{"compound": "RhPt", "space_group": "R-3m", "system": "neutral Rh-on-Pt antisite, 32-atom cell, Rh-rich", "method": "WC", "remark": "doubtful: it includes the strain energy of another functional's geometry", "formation energy [eV]": -0.10}
{"compound": "trigonal MgGeN2", "space_group": "P3m1", "system": "point defect Ge_Mg⁰, +1.6% biaxial epitaxial strain on (0001) (ordered-phase indexing), 36-atom simulation cell, elemental phases as reference", "method": "GGA-PBEsol", "formation energy [eV]": 1.61}
{"compound": "monoclinic HfZrSe4", "space_group": "P2_1/m", "method": "HSE06@PBE", "calculated smallest direct gap [eV]": 1.134}
{"compound": "rhombohedral B2NP", "space_group": "R3m", "system": "(11-20) surface plane, d_slab = 10.2 Å", "method": "revPBE", "remark": "doubtful: it includes the strain energy of another functional's geometry", "surface energy [J/m²]": 0.29}
{"compound": "wurtzite AlN", "space_group": "P6_3mc", "system": "(11-20) surface plane, d_slab = 7.8 Å", "method": "r²SCAN", "remark": "doubtful: it includes the strain energy of another functional's geometry", "surface energy [J/m²]": 2.49}
{"compound": "MgZn3F8", "space_group": "Immm", "method": "vdW-DF-cx", "remark": "doubtful: it includes the strain energy of another functional's geometry", "energy of mixing from MgF2 and ZnF2 in the P42/mnm structure [meV/atom]": 1.350}
{"compound": "IrO2", "space_group": "P42/mnm", "system": "neutral Ir vacancy, 24-atom cell", "method": "r²SCAN", "mean outward shift of the defect site's first shell of neighbours [Å]": 0.100, "largest shift of a host atom [Å]": 0.140}
{"compound": "In2GaAs2Sb", "space_group": "Imm2", "method": "GGA-PBE", "lattice constant a [Å]": 4.387, "lattice constant b [Å]": 13.08, "lattice constant c [Å]": 6.208, "density [g/cm³]": 5.322, "mean distance to the nearest neighbour [Å]": 2.592, "shortest distance between two atoms [Å]": 2.500}
{"compound": "AlIn2GaAs2Sb2", "space_group": "Pmm2", "method": "GGA-PBEsol", "mean distance from Al to its 4 nearest neighbours [Å]": 2.585}
{"compound": "hexagonal BN", "space_group": "P-6m2", "system": "point defect V_N⁰ (site 2 of 2), supercell of 36 atoms", "method": "rev-vdW-DF2", "net spin moment of the cell [μB]": 0.999, "largest spin moment on one atom [μB]": 0.095}
{"compound": "Sn2SiGeS8", "system": "two-dimensional crystal", "method": "PBEsol+D3(BJ)", "ionization energy [eV]": 6.25}
{"compound": "monoclinic TiPdSi2", "space_group": "P2_1/m", "system": "point defect Nb_Ti, Nb doping level: 25%", "method": "r²SCAN", "remark": "doubtful: the average over energy may be far from the value at the Fermi level itself, and can even change the other way", "density of states within about 0.4 eV of the Fermi level [states/eV per atom]": 0.365}